First-principles data

Within DFT (PBEsol), Ag [Fm-3m] is found to have an electronic density of states near the Fermi level (within about 0.4 eV) of 0.277 states/eV per atom, an isotropically averaged Drude plasma energy of 9.218 eV and a direction-averaged ρλ of 8.346 10⁻¹⁶ Ω m². As measured, it has a plasma energy of 9.2 eV (Drude plasma energy).